[HISS] substitutional C on an O site with added H near the amorphous SiO2/amorphous InGaZnO4 interface, 1.2 Å into the amorphous SiO2 from interface 1 (remark: one site in one model; a metastable level in HSE06; the passivant doesn't stay bonded at the defect; the defect moves or rebonds away from this site; includes a wider rearrangement of the stack; an unsure charge correction; the same calculation in HSE06 missed its lab check): thermodynamic charge-state transition energy (+5/+4) measured from the valence band top of amorphous InGaZnO4 = 3.51 eV
[TASK] O_i point defect near the interface of a-Al2O3 on a-InGaZnO4, 6.0 Å into the amorphous InGaZnO4 from interface 2, bonded to 2 O at charge +2, bonded to 1 Ga + 3 In + 1 Zn at charge -2 (remark: one site in one model; a metastable level in HSE06; the glass itself may hold the carrier; the defect moves or rebonds away from this site; not converged with the cell's size; the same calculation in HSE06 missed its lab check): thermodynamic charge-state transition energy (+1/0) measured from the valence band top of amorphous InGaZnO4 = 0.14 eV
[r2SCAN] a Ga vacancy with added H near the interface of amorphous HfO2 on amorphous InGaZnO4, 1.0 Å into the amorphous InGaZnO4 from interface 1 (remark: one site in one model; the glass itself may hold the carrier; the defect moves or rebonds away from this site; includes a wider rearrangement of the stack; the same calculation in HSE06 missed its lab check): thermodynamic charge-state transition energy (0/-2) measured from the valence band top of amorphous InGaZnO4 = 1.34 eV